Ba₂TiMoO₆ [I4/mmm, no. 139], neutral boron in an interstitial position (Bᵢ), cell size N_atoms = 30; DFT-r2SCAN; electronic density of states near the Fermi level (within about 0.4 eV): 0.413 states/eV per atom
La₅SnGe₂ [Fmmm, no. 69]; r2SCAN+SOC; electronic density of states near the Fermi level (within about 0.4 eV): 1.073 states/eV per atom